Mn2Ir2SnSi (space group Pmn21), +2% biaxial strain in the (001) plane, other dimensions held by PET-OMat-S (machine-learned potential) -> energy relative to the unstrained cell 7.881 meV/atom, mean in-plane stress, positive in tension 3.922 GPa
TiNiCd (space group P-62m) by SevenNet-0 (machine-learned potential) (remark: doubtful: it relaxed to a cell whose proportions differ from the given one's by over 8%) -> volume 16 Å³ per atom
HfSiN2O (space group Cc, monoclinic) by SevenNet-l3i5 (machine-learned potential) -> energy of formation -1.9 eV per atom
InMo4Se8 (space group F-43m, cubic) by DFT (PBE) (remark: doubtful: it includes the strain energy of another functional's geometry) -> energy of formation -0.5 eV per atom
Y3Sc2InN6 (space group Cm), +4.5% shear strain between [100] and [010] by RPBE -> calculated band gap 0.7 eV
AlScP2 (space group R-3m, rhombohedral) by PET-OMAD-S (machine-learned potential) -> volume 17 Å³ per atom
Al2GaAs3 (space group P3m1, trigonal), (0001) plane strained biaxially by +2.4%, remaining dimensions unchanged by GW (G₀W₀@PBE) -> calculated band gap 1.3 eV
CuAu-I-type Ga2AsSb by DFT (PBE) -> bulk modulus 53 GPa
CaSrGe2O6 (space group P4/mmm) by PBE+D3(BJ) -> shear modulus (Hill average) 118.7 GPa, Young's modulus (Hill average) 285.8 GPa, elastic constant C11 288.9 GPa, elastic constant C12 98.71 GPa, elastic constant C13 94.92 GPa, elastic constant C33 291.2 GPa
AlGaAs2 (space group P3m1, trigonal), +1.2% (0001) biaxial strain by revPBE+SOC -> hole mass (harmonic mean over directions) 0.167 m_e
Sn2Cu3Ag3 (space group Pmm2, orthorhombic), +1.5% (100) biaxial strain by DFT-LDA -> lattice constant a 4.383 Å, lattice constant b 5.800 Å, lattice constant c 4.963 Å, density 9.892 g/cm³, mean distance to the nearest neighbour 2.700 Å, shortest distance from Cu to its first shell of neighbours 2.651 Å
SnGeN2 (space group Ima2, orthorhombic), -1% (001) biaxial strain by PBE+D3 (remark: doubtful: the differences between the cells may be largely numerical noise or rounding) -> mean electron mass 0.26 electron masses